DFT results

r2SCAN+rVV10 predicts that SrMgIn₃ (I4̄m2) has a net magnetic moment of 0.00 μB/atom. r2SCAN meta-GGA gives Mg₄NiPb (Immm) a net magnetic moment of 0.00 μB/atom. r2SCAN+rVV10 gives TbMgGa (P6̄2m) (remark: 4f moments left out) a net magnetic moment of 0.00 μB/atom. HSE06 hybrid DFT predicts that Sc₂HfO₅ (Pnma) has a net magnetic moment of 0.00 μB/atom. HSE06 hybrid DFT gives Sr₂SbCl (R3̄m) a net magnetic moment of 0.00 μB/atom. HSE06 hybrid DFT predicts that K₂U₂O₇ (P2₁/c) has a net magnetic moment of 0.00 μB/atom. r2SCAN meta-GGA gives AgPd3S4 (Pm-3n) (remark: the magnetic order is undecided) a net magnetic moment of 0.04 μB/atom. HSE06 hybrid DFT gives O3-NaScO₂ a net magnetic moment of 0.00 μB/atom. r2SCAN+D4 predicts that Ti₂PTe₂ (R3̄m) has a net magnetic moment of 0.00 μB/atom. r2SCAN+rVV10 gives corundum-type Ti₂O₃ a net magnetic moment of 0.00 μB/atom. r2SCAN meta-GGA predicts that Bi₃AuSe₂ (P3̄m1) has a net magnetic moment of 0.00 μB/atom. r2SCAN meta-GGA gives calcite-type FeBO₃ a net magnetic moment of 0.00 μB/atom. r2SCAN meta-GGA predicts that B2 LaMg (Pm3̄m) has a net magnetic moment of 0.00 μB/atom. r2SCAN meta-GGA gives Mn2NbS6 (C2/m) (remark: the magnetic order is undecided) a net magnetic moment of 0.00 μB/atom. r2SCAN meta-GGA predicts that La3Mg7In4 (C2/m) has a net magnetic moment of 0.00 μB/atom. r2SCAN meta-GGA gives Ba₂DyBiO₆ (Fm3̄m) (remark: 4f moments left out) a net magnetic moment of 0.00 μB/atom.